Calculated properties

Ti4Nb3In (#123)
functional: r²SCAN
hyperbolic bandwidth: 0.00 eV
average interband dielectric loss factor ε″ over the 800–2500 nm band: 62

RhAg3Zn4 (P4/mmm)
functional: r²SCAN
hyperbolic bandwidth: 0.00 eV
average interband dielectric loss factor ε″ over the 800–2500 nm band: 38

Cu2IrO6 (#58)
functional: r²SCAN
hyperbolic bandwidth: 0.00 eV
average interband dielectric loss factor ε″ over the 800–2500 nm band: 29

Y6MgAl5 (#65)
functional: r²SCAN
hyperbolic bandwidth: 0.00 eV
average interband dielectric loss factor ε″ over the 800–2500 nm band: 18

BaSr4Mg (#123)
functional: r²SCAN
hyperbolic bandwidth: 0.00 eV
average interband dielectric loss factor ε″ over the 800–2500 nm band: 23

Cu2Zn3 (#43)
functional: r²SCAN
hyperbolic bandwidth: 0.00 eV
average interband dielectric loss factor ε″ over the 800–2500 nm band: 49

LaMg3In2 (#12)
functional: r²SCAN
hyperbolic bandwidth: 0.00 eV
average interband dielectric loss factor ε″ over the 800–2500 nm band: 46

Ni3Zn5 (Cmmm)
functional: r²SCAN
hyperbolic bandwidth: 0.00 eV
average interband dielectric loss factor ε″ over the 800–2500 nm band: 29

LaPt2Ga3 (#63)
functional: r²SCAN
hyperbolic bandwidth: 0.00 eV
average interband dielectric loss factor ε″ over the 800–2500 nm band: 29

Li3Pt2In3 (#160)
functional: r²SCAN
hyperbolic bandwidth: 0.00 eV
average interband dielectric loss factor ε″ over the 800–2500 nm band: 31

Mg2Pt2Sn (#71)
functional: r²SCAN
hyperbolic bandwidth: 0.00 eV
average interband dielectric loss factor ε″ over the 800–2500 nm band: 14

La2Ir3CuGa4 (#115)
functional: r²SCAN
hyperbolic bandwidth: 0.00 eV
average interband dielectric loss factor ε″ over the 800–2500 nm band: 36

Cs3Ag2CdBr9 (#164)
functional: r²SCAN+rVV10
hyperbolic bandwidth: 0.00 eV
average interband dielectric loss factor ε″ over the 800–2500 nm band: 6.3

Pt2AuZn4 (#65)
functional: r²SCAN
hyperbolic bandwidth: 0.00 eV
average interband dielectric loss factor ε″ over the 800–2500 nm band: 31

V4Mn3Rh (#123)
functional: r²SCAN
hyperbolic bandwidth: 0.00 eV
average interband dielectric loss factor ε″ over the 800–2500 nm band: 40

Ca2Cu3Ga (#194)
functional: r²SCAN
hyperbolic bandwidth: 0.00 eV
average interband dielectric loss factor ε″ over the 800–2500 nm band: 49

Sc5TaC4 (C2/m)
functional: r²SCAN
hyperbolic bandwidth: 0.00 eV
average interband dielectric loss factor ε″ over the 800–2500 nm band: 23

Y6MgIn5 (#65)
functional: r²SCAN
hyperbolic bandwidth: 0.00 eV
average interband dielectric loss factor ε″ over the 800–2500 nm band: 27

Sr2Mg4Zn3Ga (P-4m2)
functional: r²SCAN
hyperbolic bandwidth: 0.00 eV
average interband dielectric loss factor ε″ over the 800–2500 nm band: 38

YAuBi2 (P4/nmm)
functional: r²SCAN+rVV10
hyperbolic bandwidth: 0.00 eV
average interband dielectric loss factor ε″ over the 800–2500 nm band: 40

Ca3MgZn3 (#12)
functional: r²SCAN
hyperbolic bandwidth: 0.00 eV
average interband dielectric loss factor ε″ over the 800–2500 nm band: 38

Au4SnSb3 (#44)
functional: r²SCAN
hyperbolic bandwidth: 0.00 eV
average interband dielectric loss factor ε″ over the 800–2500 nm band: 48

LaCuZn2Al (#44)
functional: r²SCAN
hyperbolic bandwidth: 0.00 eV
average interband dielectric loss factor ε″ over the 800–2500 nm band: 37

HfNb2Pd (#99)
functional: r²SCAN
hyperbolic bandwidth: 0.00 eV
average interband dielectric loss factor ε″ over the 800–2500 nm band: 56